Computed values

When interstitial germanium diffusion in zincblende gallium monophosphide (space group F-43m, cubic) (path: the lowest for long-range travel, charge 0) is calculated with HSE06 (remark: a rival form or path lies close; not checked against measurements), the lowest principal value of the saddle's elastic dipole less the ground state's orientation average (positive if it expands the crystal) is -6.6 eV, the middle principal value of the saddle's elastic dipole less the ground state's orientation average (positive if it expands the crystal) is -1.7 eV and the highest principal value of the saddle's elastic dipole less the ground state's orientation average (positive if it expands the crystal) is 8.9 eV.

We ran r²SCAN on Mn migration by the interstitial mechanism in cubic Y2O3 (space group Ia-3) (path: the lowest for long-range travel, charge +2) (remark: a rival form or path lies close; the supercell may bias an open shell's anisotropy; not checked against measurements) and found that its lowest principal value of the saddle's elastic dipole less the ground state's orientation average (positive if it expands the crystal) is -8.3 eV, its middle principal value of the saddle's elastic dipole less the ground state's orientation average (positive if it expands the crystal) is 1.6 eV and its highest principal value of the saddle's elastic dipole less the ground state's orientation average (positive if it expands the crystal) is 4.2 eV.

We ran HSE06 on C migration by the interstitial mechanism in Si2N2O (space group Cmc21) (path: the lowest for long-range travel along one line, charge -2) (remark: a rival form or path lies close; not checked against measurements) and found that its lowest principal value of the saddle's elastic dipole less the ground state's orientation average (positive if it expands the crystal) is -12.1 eV, its middle principal value of the saddle's elastic dipole less the ground state's orientation average (positive if it expands the crystal) is -3.2 eV and its highest principal value of the saddle's elastic dipole less the ground state's orientation average (positive if it expands the crystal) is 6.1 eV.